We ran HISS on a defect pair of Ti incorporated on the Hf sublattice and F incorporated on the O sublattice in baddeleyite-type HfO2 (O site with Hf coordination number 3 and average bond distance 2.08 Å, supercell moment 0 μB for charge +1, 1 μB for charge 0, metastable atomic arrangement for charge 0) and found that its mass-weighted displacement ΔQ between the charge states (+1/0) is 1.79 amu^½ Å and its largest displacement of an atom between the charge states (+1/0) is 0.14 Å.